Computed values

hybrid DFT (HSE06) gives substitutional copper (Cu_Ga) near the interface in an amorphous Al2O3-on-InGa3Zn2O8 stack, both layers amorphous (layer: amorphous InGa3Zn2O8, distance from interface 1: 0.4 Å, bonded atoms: 4 O) (remark: one site in one model; a metastable level; the glass itself may hold the carrier; includes a wider rearrangement of the stack; not converged with the cell's size; its depth differs with its charge) a +3/+2 trap level above the valence band edge of amorphous InGa3Zn2O8 of 0.56 eV, a trap depth below the conduction band of amorphous InGa3Zn2O8, +3/+2 transition of 2.30 eV, a +3/+2 trap level above the valence band edge of amorphous Al2O3 of 0.31 eV and a trap depth below the conduction band of amorphous Al2O3, +3/+2 transition of 5.13 eV. TASK predicts that interstitial O near the interface of amorphous HfO2 on amorphous InGa3Zn2O8 (0.7 Å into the amorphous HfO2 from interface 1, bonded to 2 O at charge +2, bonded to 2 Hf + 2 Zn at charge -2) (remark: one site in one model; the glass itself may hold the carrier; includes a wider rearrangement of the stack; not converged with the cell's size; the same calculation in HSE06 missed its lab check) has a +1/0 trap level above the valence band edge of amorphous InGa3Zn2O8 of 0.59 eV and a 0/-2 trap level above the valence band edge of amorphous InGa3Zn2O8 of 0.96 eV.